| Compound | Symmetry | Case | Method | Remark | Result |
|---|---|---|---|---|---|
| wurtzite GaN | P63mc | Fe on Ga's site, with the pure elements as reservoirs | rev-vdW-DF2 with HSE06 band edges | not checked against measurements | ΔHf (EF = E_VBM + Eg/2) 2.02 eV; most stable charge state with the Fermi level at midgap 0.00 e |
| hexagonal germania | - | O-site As, with the pure elements as reservoirs | HSE06 | not checked against measurements | ΔHf (EF = E_VBM + Eg/2) 4.82 eV; most stable charge state with the Fermi level at midgap 1 e; defect formation energy ΔHD,q (q = +4, EF = EV) -4.24 eV; defect formation energy ΔHD,q (q = +3, EF = EV) -2.84 eV; defect formation energy ΔHD,q (q = +1, EF = EV) 1.90 eV; defect formation energy ΔHD,q (q = 0, EF = EV) 5.01 eV |
| monoclinic gallium(III) oxide | - | O-site N, on the 4i site with 3 Ga neighbours at a mean 1.87 Å, with the pure elements as reservoirs | rev-vdW-DF2 with HSE06 band edges | not checked against measurements | ΔHf (EF = E_VBM + Eg/2) 4.42 eV; most stable charge state with the Fermi level at midgap 0.00 e |
| zinc-blende gallium(III) arsenide | - | interstitial Pt atom, with the pure elements as reservoirs | r2SCAN with HSE06 band edges | a lower state may be missing; not checked against measurements | ΔHf (EF = E_VBM + Eg/2) 1.87 eV; most stable charge state with the Fermi level at midgap 0.00 e |
| m-hafnia | - | interstitial C atom, with the pure elements as reservoirs | HSE06 | a lower state may be missing; not checked against measurements | ΔHf (EF = E_VBM + Eg/2) 4.56 eV; most stable charge state with the Fermi level at midgap 2 e; defect formation energy ΔHD,q (q = +4, EF = EV) -5.54 eV; defect formation energy ΔHD,q (q = +2, EF = EV) -1.12 eV; defect formation energy ΔHD,q (q = +1, EF = EV) 2.44 eV; defect formation energy ΔHD,q (q = 0, EF = EV) 6.12 eV |
| 4H-silicon carbide | - | C-site Er, on the 2a site with 4 Si neighbours at a mean 1.89 Å, with the pure elements as reservoirs | HSE06 | the guest's 4f shell is frozen; not checked against measurements | ΔHf (EF = E_VBM + Eg/2) 9.31 eV; most stable charge state with the Fermi level at midgap 2 e; defect formation energy ΔHD,q (q = +4, EF = EV) 4.48 eV; defect formation energy ΔHD,q (q = +3, EF = EV) 4.98 eV; defect formation energy ΔHD,q (q = +2, EF = EV) 6.17 eV; defect formation energy ΔHD,q (q = +1, EF = EV) 8.10 eV |
| periclase (magnesia) | - | Mg-site Ti, with the pure elements as reservoirs | rev-vdW-DF2 with HSE06 band edges | not checked against measurements | ΔHf (EF = E_VBM + Eg/2) 0.06 eV; most stable charge state with the Fermi level at midgap 2 e |
| zinc-blende AlP | F-43m | Mg on Al's site, with the pure elements as reservoirs | rev-vdW-DF2 with HSE06 band edges | not checked against measurements | ΔHf (EF = E_VBM + Eg/2) 0.89 eV; most stable charge state with the Fermi level at midgap -1 e |
| PZT 50/50 | R3m, #160 | Pb-site Si, on the 3a site with 9 O neighbours at a mean 2.77 Å, with the pure elements as reservoirs | HSE06 | not checked against measurements | ΔHf (EF = E_VBM + Eg/2) -2.20 eV; most stable charge state with the Fermi level at midgap 2 e; defect formation energy ΔHD,q (q = +2, EF = EV) -6.13 eV; defect formation energy ΔHD,q (q = 0, EF = EV) -0.40 eV |
| diamond-cubic germanium | Fd-3m, #227 | interstitial W atom, with the pure elements as reservoirs | r2SCAN with HSE06 band edges | an unsure finite-size correction; a lower state may be missing; not checked against measurements | ΔHf (EF = E_VBM + Eg/2) 5.22 eV; most stable charge state with the Fermi level at midgap 1 e |
| bixbyite indium(III) oxide | - | interstitial K atom, with the pure elements as reservoirs | rev-vdW-DF2 with HSE06 band edges | a lower state may be missing; not checked against measurements | ΔHf (EF = E_VBM + Eg/2) 1.34 eV; most stable charge state with the Fermi level at midgap 1 e |
| cubic Y2O3 | Ia-3 | B on O's site, with the pure elements as reservoirs | HSE06 | not checked against measurements | ΔHf (EF = E_VBM + Eg/2) 5.45 eV; most stable charge state with the Fermi level at midgap 4 e; defect formation energy ΔHD,q (q = +4, EF = EV) -5.86 eV; defect formation energy ΔHD,q (q = +3, EF = EV) -2.92 eV; defect formation energy ΔHD,q (q = +2, EF = EV) 0.63 eV; defect formation energy ΔHD,q (q = 0, EF = EV) 9.16 eV |
| alpha-arsenic tritelluride | - | interstitial H atom, with the pure elements as reservoirs | r2SCAN+rVV10 with HSE06 band edges | a lower state may be missing; not checked against measurements | ΔHf (EF = E_VBM + Eg/2) 0.73 eV; most stable charge state with the Fermi level at midgap 1 e |
| anatase titania | - | Ti-site Zr, with the pure elements as reservoirs | rev-vdW-DF2 with HSE06 band edges | not checked against measurements | ΔHf (EF = E_VBM + Eg/2) -0.62 eV; most stable charge state with the Fermi level at midgap 0.00 e |
| GeAsSe | Pnna | Sb on Se's site, with the pure elements as reservoirs | rev-vdW-DF2 with HSE06 band edges | not checked against measurements | ΔHf (EF = E_VBM + Eg/2) 1.42 eV; most stable charge state with the Fermi level at midgap 0.00 e |
| cassiterite (stannic oxide) | - | Sn-site Ti, with the pure elements as reservoirs | r2SCAN with HSE06 band edges | not checked against measurements | ΔHf (EF = E_VBM + Eg/2) -4.01 eV; most stable charge state with the Fermi level at midgap 0.00 e |